First-principles data

Task: estimate the r2SCAN meta-GGA result for Cs2Rb3AgO2Te (space group Pmm2, No. 25).
Answer: mean interatomic distance between rubidium and its 2 nearest neighbouring atoms 2.883 Å

Task: estimate the HSE06 hybrid DFT result for RbK3Cu4O4 (space group Imm2, No. 44).
Answer: mean interatomic distance between rubidium and its 2 nearest neighbouring atoms 2.742 Å

Task: estimate the HSE06 hybrid DFT result for Rb3KCu4O4 (space group Imm2).
Answer: mean interatomic distance between rubidium and its 2 nearest neighbouring atoms 2.815 Å